Simulation summary

CsVN2 (Immm, no. 71); r2SCAN; magnetic moment: 0.00 μ_B/atom